DFT results

Formula  Space group  Functional  Mean density of states in a window of roughly ±0.2 eV centred on EF [states/eV per atom]  Spin polarization around the Fermi energy [%]  Largest local spin magnetic moment μ_spin [μ_B]
CuFeBi  P4/nmm  HISS  0.214  17.72  3.049